First-principles data

rock-salt SrSe in Fm-3m, As substituting for Se, 1 in 16 by vdW-DF-C09 => total spin moment per cell 1 Bohr magnetons, highest spin moment of any atom 0.531 Bohr magnetons
GaAl3O6 in R3, neutral Ga vacancy defect (Vac(Ga)), 40-atom supercell by PBE+D4 => total spin moment per cell 3 Bohr magnetons, highest spin moment of any atom 0.395 Bohr magnetons
ZrTiVN3 in P3m1 by PET-OMat-S (machine-learned potential) => B0 245 GPa
Mn3Si in Fm-3m, neutral Si vacancy defect (Vac(Si)), Si-rich environment, 32 atoms per supercell by SevenNet-0 (machine-learned potential) => E_form 2.79 eV
Cd4SeTe3 in R3m, Hg-for-Cd substitution (Hg(Cd)) (site 3 of 4), site fraction 1/16 by DFT (PBEsol) => calculated gap between the highest occupied and lowest unoccupied levels 0.154 eV
C15 SrPd2, Co-for-Pd substitution (Co(Pd)), site fraction 1/16 by WC => substitution energy 1.92 eV
Ti4TaNbMoAl9 in Pmmm by DFT (PBE) (remark: doubtful: it includes the strain energy of another functional's geometry) => formation enthalpy -0.32 eV atom⁻¹
ScMn2AlC in P4/mmm by MACE-MPA-0 (machine-learned potential) (remark: doubtful: the cell and its end members may not have kept one structure) => energy relative to the composition-weighted average of Mn3AlC and Sc3AlC in their Pm-3m forms 121.0 meV/atom
NbNiSi in F-43m, Co-for-Ni substitution (Co(Ni)), 25% Co-doped by DFT (PBE) => electronic DOS in a window of about ±0.4 eV centered on the Fermi energy 0.704 states/eV per atom
FeI2, Ga-for-Fe substitution (Ga(Fe)) in a sheet, +0.5% in-plane biaxial strain, 14.3% Ga doping by DFT (PBE) (remark: not the ground state) => spin polarization ratio near the Fermi energy -88.39 %, total spin moment per cell 23 Bohr magnetons, highest spin moment of any atom 3.339 Bohr magnetons
Ga6PAs3Sb2 in Pmm2, Sn-for-Ga substitution (Sn(Ga)) (site 5 of 6), 8.33% Sn-doped by DFT (PBE) => unit-cell edge length a 4.212 Å, b 4.190 Å, lattice parameter c 17.67 Å, average distance from the dopant site to its 4 nearest neighbors 2.719 Å, per-atom volume change ΔV/V0 2.999 %
In3PAs2 in C2 by DFT-LDA => shortest nearest-neighbor distance 2.527 Å
bct C in I4/mmm, (101) face, 4.3 Å film with H-terminated surfaces by DFT-LDA => surface energy referenced to the bulk and molecular H2 -0.730 J m⁻²
D019 Fe3Ge in P6_3/mmc, (0001) face, thickness t = 6.2 Å by DFT-LDA => net magnetization 1.54 μB per atom
Sn5Ge11 in Pmm2, Ga substituting for Sn (site 1 of 3), 1 in 10 by DFT (PBEsol) => electronic DOS in a window of about ±0.4 eV centered on the Fermi energy 0.122 states/eV per atom
Bi2TeSe in R-3m by PET-OMat-S (machine-learned potential) => volume 30.5 Å³ per atom